Simulation summary

* PtLi [Pmmn]: PBEsol density of electronic states g(E) within roughly 0.2 eV on either side of the Fermi level 0.559 states/eV per atom, mean Fermi velocity ⟨vF⟩ 4.453 10⁵ m/s
* Au₃Cu₂ [R3̄m], on the lattice of Pd3Cu2: r²SCAN+SOC density of electronic states g(E) within roughly 0.2 eV on either side of the Fermi level 0.277 states/eV per atom
* L12 Fe₃Pt [Pm3̄m]: LDA density of electronic states g(E) within roughly 0.2 eV on either side of the Fermi level 1.191 states/eV per atom, mean Fermi velocity ⟨vF⟩ 2.922 10⁵ m/s, electron spin polarization in an energy window around EF -33.71 %, maximum local spin moment 2.575 Bohr magnetons [measured: ordered moment = 2.7 μB (Cu3Au type, for Fe, 4.2 K, atomically ordered)]
* In₂SnN [P6₃/mmc]: PBEsol density of electronic states g(E) within roughly 0.2 eV on either side of the Fermi level 0.444 states/eV per atom
* PtCoCu₆ [P4/mmm], +1.6% biaxial strain in the (001) plane: PBEsol density of electronic states g(E) within roughly 0.2 eV on either side of the Fermi level 0.775 states/eV per atom, electron spin polarization in an energy window around EF -57.34 %, maximum local spin moment 1.416 Bohr magnetons, strain energy per atom 2.077 meV per atom, ⟨σ∥⟩ (tension positive) 1.782 GPa
* Pt2NiGa [P4/mmm]: PBEsol density of electronic states g(E) within roughly 0.2 eV on either side of the Fermi level 0.932 states/eV per atom, mean Fermi velocity ⟨vF⟩ 2.741 10⁵ m/s, G_VRH 88.15 GPa, Hill Young's modulus EH 234.7 GPa, C11 330.2 GPa, C12 193.5 GPa
* EuCo₄P₃ [P4/mmm]: PBEsol density of electronic states g(E) within roughly 0.2 eV on either side of the Fermi level 0.597 states/eV per atom, electron spin polarization in an energy window around EF 23.34 %, G_VRH 81.94 GPa, Hill Young's modulus EH 203.6 GPa, C11 302.8 GPa, C12 113.5 GPa
* RuCoSi [P4/nmm]: PBEsol density of electronic states g(E) within roughly 0.2 eV on either side of the Fermi level 1.264 states/eV per atom, electron spin polarization in an energy window around EF -2.50 %, G_VRH 99.34 GPa, Hill Young's modulus EH 263.4 GPa, C11 326.5 GPa, C12 222.5 GPa
* 1T-PdSe₂, +2% uniaxial strain along [1-100]: r²SCAN density of electronic states g(E) within roughly 0.2 eV on either side of the Fermi level 0.374 states/eV per atom, mean Fermi velocity ⟨vF⟩ 5.046 10⁵ m/s, strain energy per atom 2.506 meV per atom, uniaxial stress σ (positive in tension) 1.962 GPa
* LaIrGa₂ [Cmcm]: LDA density of electronic states g(E) within roughly 0.2 eV on either side of the Fermi level 0.656 states/eV per atom
* CoPtPd₂Si₅ [P3m1], +1.5% uniaxial strain along [0001]: HSEsol+SOC density of electronic states g(E) within roughly 0.2 eV on either side of the Fermi level 0.268 states/eV per atom, strain energy per atom 1.579 meV per atom, uniaxial stress σ (positive in tension) 1.748 GPa
* Co2Pt7 [Fmmm]: PBEsol+SOC density of electronic states g(E) within roughly 0.2 eV on either side of the Fermi level 1.106 states/eV per atom, maximum local spin moment 1.967 Bohr magnetons, maximum on-site orbital magnetic moment (absolute value) 0.067 Bohr magnetons